Within DFT (PBEsol), neutral Ga on the As site in Ga3P2As (Imm2) (supercell of 30 atoms) (remark: doubtful) is found to have a cell spin magnetic moment of 0.244 Bohr magnetons and a highest spin magnetic moment among all atomic sites of 0.036 Bohr magnetons.

Within PBE+D3(BJ), neutral P on the Hg site in K4HgP2 (R-3m) (supercell of 28 atoms) is found to have a cell spin magnetic moment of 1 Bohr magnetons and a highest spin magnetic moment among all atomic sites of 0.313 Bohr magnetons.

Hf incorporated on the vanadium sublattice (5-fold site) in sodium trivanadate (P21/m) (with 16.7% hafnium) was studied in DFT (PBE) (remark: doubtful: the moment doesn't fit the electron count, so bands are partly filled on this k-mesh), where its cell spin magnetic moment equals 0.557 Bohr magnetons and its highest spin magnetic moment among all atomic sites equals 0.538 Bohr magnetons.

As incorporated on the Se sublattice in Fe2SeTe (P-6m2) (site fraction 1/8) was studied in DFT (PBE) (remark: doubtful), where its cell spin magnetic moment equals 35.1 Bohr magnetons.

Hf incorporated on the La sublattice in pyrochlore-type lanthanum zirconate (site fraction 1/8) was studied in DFT (PBEsol), where its cell spin magnetic moment equals 0.998 Bohr magnetons and its highest spin magnetic moment among all atomic sites equals 0.126 Bohr magnetons.

A neutral La vacancy in hexagonal La2O3 (P-3m1) (under +1% of biaxial strain in the (0001) plane, 30-atom cell) was studied in DFT (PBE) (remark: doubtful), where its cell spin magnetic moment equals 2.994 Bohr magnetons.

Within DFT (PBEsol), neutral Bi on the Te site (6-fold site) in a sheet of GeBi2Te4 (+1% in-plane biaxial strain, 28-atom supercell) (remark: doubtful) is found to have a cell spin magnetic moment of 0.998 Bohr magnetons and a highest spin magnetic moment among all atomic sites of 0.116 Bohr magnetons.

Within DFT (PBEsol), a neutral missing Li atom in lithium indium telluride (P3m1) (supercell of 36 atoms) (remark: doubtful) is found to have a cell spin magnetic moment of 0.478 Bohr magnetons and a highest spin magnetic moment among all atomic sites of 0.056 Bohr magnetons.

Si incorporated on the Tl sublattice in TlBS3 (P21/c) (with 25% silicon) was studied in DFT (PBEsol), where its cell spin magnetic moment equals 1.002 Bohr magnetons and its highest spin magnetic moment among all atomic sites equals 0.195 Bohr magnetons.

A neutral missing Cs atom in vacancy-ordered double perovskite cesium platinum iodide (supercell of 36 atoms) was studied in DFT (PBEsol) (remark: doubtful: the moment doesn't fit the electron count, so bands are partly filled on this k-mesh), where its cell spin magnetic moment equals 0.741 Bohr magnetons and its highest spin magnetic moment among all atomic sites equals 0.019 Bohr magnetons.

A neutral missing Mo atom (next to 6 Se) in a sheet of WMo2S2Se4 (supercell of 27 atoms) was studied in DFT-LDA (remark: doubtful: the moment doesn't fit the electron count, so bands are partly filled on this k-mesh), where its cell spin magnetic moment equals 1.156 Bohr magnetons and its highest spin magnetic moment among all atomic sites equals 0.154 Bohr magnetons.

Within r2SCAN meta-GGA, a neutral missing Al atom (next to 4 As) in Al4PAs2Sb (P3m1) (supercell of 32 atoms) (remark: doubtful: the moment doesn't fit the electron count, so bands are partly filled on this k-mesh) is found to have a cell spin magnetic moment of 1.112 Bohr magnetons and a highest spin magnetic moment among all atomic sites of 0.284 Bohr magnetons.

Within DFT (PBE), As incorporated on the O sublattice (site 2 of 3) in ZrTi3O8 (C222) (site fraction 1/24) (remark: doubtful) is found to have a cell spin magnetic moment of 0.999 Bohr magnetons.

Au substituting for Cd in wurtzite CdS (P63mc) (1 in 18) was studied in r2SCAN meta-GGA, where its cell spin magnetic moment equals 1 Bohr magnetons and its highest spin magnetic moment among all atomic sites equals 0.238 Bohr magnetons.

Cl substituting for Se in Se (P3121) (under -0.8% of biaxial strain in the (0001) plane, 1 in 27) was studied in r2SCAN meta-GGA (remark: doubtful), where its cell spin magnetic moment equals 0.193 Bohr magnetons and its highest spin magnetic moment among all atomic sites equals 0.038 Bohr magnetons.

Within r2SCAN meta-GGA, a neutral As vacancy in skutterudite CoAs3 (Im-3) (32-atom cell) is found to have a cell spin magnetic moment of 1.018 Bohr magnetons and a highest spin magnetic moment among all atomic sites of 0.615 Bohr magnetons.

Pb incorporated on the Bi sublattice in a sheet of BiSbS3 (site fraction 1/4) was studied in DFT (PBE) (remark: doubtful: the moment doesn't fit the electron count, so bands are partly filled on this k-mesh), where its cell spin magnetic moment equals 0.778 Bohr magnetons and its highest spin magnetic moment among all atomic sites equals 0.071 Bohr magnetons.

N incorporated on the O sublattice in α-quartz silica (site fraction 1/18) was studied in r2SCAN meta-GGA, where its cell spin magnetic moment equals 1 Bohr magnetons and its highest spin magnetic moment among all atomic sites equals 0.545 Bohr magnetons.

Within r2SCAN meta-GGA, a neutral Ti vacancy in TiO2-II (Pbcn) (24-atom cell) is found to have a cell spin magnetic moment of 4 Bohr magnetons and a highest spin magnetic moment among all atomic sites of 0.716 Bohr magnetons.

Al incorporated on the Sn sublattice in ilmenite-type magnesium metastannate (with 25% aluminum) was studied in r²SCAN+D3(BJ)-ATM, where its cell spin magnetic moment equals 1 Bohr magnetons and its highest spin magnetic moment among all atomic sites equals 0.172 Bohr magnetons.

Within DFT (PBE), Sb incorporated on the Sn sublattice in SnPtS2Se2 (P3m1) (site fraction 1/4) (remark: doubtful: the moment doesn't fit the electron count, so bands are partly filled on this k-mesh) is found to have a cell spin magnetic moment of 0.555 Bohr magnetons and a highest spin magnetic moment among all atomic sites of 0.069 Bohr magnetons.

Within vdW-DF2, a neutral missing H atom in Cu4NH (P-42m) (biaxial ε_∥ = +1.2% on (001), 24 atoms/cell) (remark: doubtful: it relaxed to a cell whose proportions differ from the given one's by over 8%) is found to have a cell spin magnetic moment of 0.003 Bohr magnetons and a highest spin magnetic moment among all atomic sites of 0.000 Bohr magnetons.

Within SCAN, a neutral Cd vacancy (site 3 of 4) in CdZnS2 (P3m1) (48-atom cell) (remark: doubtful: the moment doesn't fit the electron count, so bands are partly filled on this k-mesh) is found to have a cell spin magnetic moment of 1.55 Bohr magnetons and a highest spin magnetic moment among all atomic sites of 0.280 Bohr magnetons.

Within DFT (PBEsol), neutral As on the Nb site (next to 2 As and 4 P) in TaNbAsP (Cm) (supercell of 36 atoms) (remark: doubtful: the moment doesn't fit the electron count, so bands are partly filled on this k-mesh) is found to have a cell spin magnetic moment of 0.538 Bohr magnetons and a highest spin magnetic moment among all atomic sites of 0.082 Bohr magnetons.

Within r2SCAN meta-GGA, As substituting for Se in CaY2Te2Se2 (P2/m) (1 in 8) is found to have a cell spin magnetic moment of 1 Bohr magnetons and a highest spin magnetic moment among all atomic sites of 0.307 Bohr magnetons.

Within DFT-LDA, Sn incorporated on the P sublattice in Ga5PAs4 (R3m) (site fraction 1/4) (remark: doubtful) is found to have a cell spin magnetic moment of 0.353 Bohr magnetons and a highest spin magnetic moment among all atomic sites of 0.089 Bohr magnetons.

Cl incorporated on the O sublattice in calcite lutetium borate (with 16.7% chlorine) was studied in DFT (PBEsol), where its cell spin magnetic moment equals 1 Bohr magnetons and its highest spin magnetic moment among all atomic sites equals 0.228 Bohr magnetons.

Zn incorporated on the Ag sublattice in β-silver iodide (with 5.56% zinc) was studied in DFT (PBEsol) (remark: doubtful: the moment doesn't fit the electron count, so bands are partly filled on this k-mesh), where its cell spin magnetic moment equals 0.748 Bohr magnetons and its highest spin magnetic moment among all atomic sites equals 0.203 Bohr magnetons.

A neutral Si-on-Mg antisite in Mg4SnSiO8 (F-43m) (28-atom cell) was studied in DFT (PBE) (remark: doubtful: the moment doesn't fit the electron count, so bands are partly filled on this k-mesh), where its cell spin magnetic moment equals 0.624 Bohr magnetons and its highest spin magnetic moment among all atomic sites equals 0.194 Bohr magnetons.

Bi incorporated on the Te sublattice (next to 3 W) in WMoSe2Te2 (P3m1) (site fraction 1/8) was studied in optB88-vdW (remark: doubtful), where its cell spin magnetic moment equals 0.000 Bohr magnetons and its highest spin magnetic moment among all atomic sites equals 0.000 Bohr magnetons.

Within DFT (PBE), Bi incorporated on the Se sublattice (site 2 of 4) in WMoSe4 (P-3m1) (with 12.5% bismuth) (remark: doubtful) is found to have a cell spin magnetic moment of 0.140 Bohr magnetons and a highest spin magnetic moment among all atomic sites of 0.090 Bohr magnetons.

Within PBE+D3(BJ), neutral interstitial H in rock salt cesium chloride (supercell of 32 atoms) is found to have a cell spin magnetic moment of 1 Bohr magnetons and a highest spin magnetic moment among all atomic sites of 0.357 Bohr magnetons.